Simulation summary

Ba2Pb4TiO8 in I4/mmm; LAK; onset of strong absorption (10 per μm): 2.570 eV; reflectance at 589 nm: 24.04 %; refractive index at 589 nm: 2.895; extinction coefficient at 589 nm: 0.273; refractive index at 193 nm: 1.729; extinction coefficient at 193 nm: 1.495
Au2MgSiS3Se in No. 8; r2SCAN meta-GGA; onset of strong absorption (10 per μm): 2.593 eV; reflectance at 589 nm: 26.55 %; refractive index at 589 nm: 3.117; extinction coefficient at 589 nm: 0.159; refractive index at 193 nm: 2.210; extinction coefficient at 193 nm: 1.637
Ca2MnI6 in R-3; r2SCAN+rVV10; energy of formation: -1.76 eV/atom
CdGeMg2O4 in No. 25, using the CdSnMg2O4 cell parameters; HSE06+BSE; binding energy of the lowest direct exciton: 0.510 eV; energy of the lowest bright exciton: 1.636 eV; onset of strong absorption (10 per μm): 1.545 eV
PbTiAs2O8 in No. 12, using the BaTiAs2O8 cell parameters; HSE06 hybrid DFT; calculated smallest direct gap: 4.324 eV; median energy of the optical transitions: 8.578 eV
intermetallic HoMn2 in No. 227; LDA (VWN) (remark: doubtful); net moment: 1.04 μB/atom; vs observed: HoMn2 (C15 cubic Laves, Fd-3m): saturation moment per atom 2.15 μB (4 K, net of Ho and Mn sublattices, neutron profile refinement)
CuAl in Cmcm; N12; energy of formation: -0.15 eV/atom; vs observed: CuAl (C2/m): formation enthalpy -9.8 kcal/mol (298 K)
Cs3AuGe4 in Pmmn; LAK; calculated band gap: 1.15 eV
titanium vanadium boride (Ti3VB4) in No. 8; TM; density of states within about 0.2 eV of the Fermi level: 0.481 states/eV per atom
zirconium ruthenium silicide (ZrRuSi) in No. 62, +2.4% strain along [001], no Poisson relaxation; r2SCAN+SOC; density of states within about 0.4 eV of the Fermi level: 0.444 states/eV per atom
intermetallic TiCoCuIr in No. 216; PET-OMat-S (machine-learned potential); energy of formation: -0.19 eV/atom
H6InGaN2F6 in No. 8, -2% equibiaxial strain in (001); DFT (PBEsol); energy relative to the unstrained cell: 2.109 meV/atom; mean in-plane stress, positive in tension: -1.283 GPa
yttrium gallium tin silicide (YGaSnSi) in No. 123, +2% equibiaxial strain in (110); r2SCAN meta-GGA; density of states within about 0.2 eV of the Fermi level: 0.383 states/eV per atom; energy relative to the unstrained cell: 6.861 meV/atom; mean in-plane stress, positive in tension: 2.545 GPa
VRuNiSi3 in R3m; r2SCAN meta-GGA; volume: 14.2 Å³/atom
rubidium lead arsenide (RbPbAs) in No. 186; DFT (PBEsol); elastic constant C13: 13.90 GPa; elastic constant C33: 31.04 GPa; elastic constant C44: 13.14 GPa; Poisson's ratio (Hill average): 0.263; longitudinal speed of sound in a polycrystal: 2.594 km/s; transverse speed of sound in a polycrystal: 1.472 km/s
PdCo2Pt5Ni2 in P2/m, +1% uniaxial strain along [100]; vdW-DF2; density of states within about 0.2 eV of the Fermi level: 1.218 states/eV per atom; spin polarisation near the Fermi level: -46.23 %; largest spin moment on one atom: 1.820 μB
Zn2HgTe3 in P1, +2.4% uniaxial strain along [001], other dimensions held; r2SCANh; calculated band gap: 0.85 eV
strontium nickel palladium silicide (SrNiPdSi) in No. 187; PET-OMat-S (machine-learned potential); volume: 20.0 Å³/atom
intermetallic HfAu8 in No. 139; r2SCAN meta-GGA; energy of formation: -0.19 eV/atom
CIn4Cl6O in R3m; r2SCAN+rVV10 (remark: doubtful); hole mass (harmonic mean over directions): 1.124 m_e
La4As2SbBi in No. 10; TM; density of states within about 0.2 eV of the Fermi level: 0.135 states/eV per atom
lanthanum yttrium aluminum oxide (LaYAl2O6) in No. 44, at 6 gigapascals; DFT (PBEsol) (remark: doubtful); hole mass (harmonic mean over directions): 1.020 m_e
yttrium vanadium nickel oxide (Y2VNiO6) in No. 148; r2SCAN meta-GGA (remark: doubtful); density of states within about 0.2 eV of the Fermi level: 0.457 states/eV per atom; spin polarisation near the Fermi level: -100 %; largest spin moment on one atom: 1.597 μB
intermetallic TaCoSn in No. 189; OFR2 (remark: doubtful: it includes the strain energy of another functional's geometry); energy of formation: -0.02 eV/atom